- ZnTi$_4$B$_6$ in #65: isotropic Eliashberg theory in PBEsol superconducting critical temperature T$_c$ from the isotropic Eliashberg equations 0.0 K
- Y2Mg2Ru in I4/mmm: isotropic Eliashberg theory in r2SCAN superconducting critical temperature T$_c$ from the isotropic Eliashberg equations 0.0 K
- LaBa$_4$O$_5$ in #79: isotropic Eliashberg theory in r2SCAN superconducting critical temperature T$_c$ from the isotropic Eliashberg equations 0.0 K
- Heusler SnPd$_2$Y: isotropic Eliashberg theory in r2SCAN superconducting critical temperature T$_c$ from the isotropic Eliashberg equations 6.3 K; vs experiment: superconducting temperature = 4.92 K (D0_3 (BiF3 type))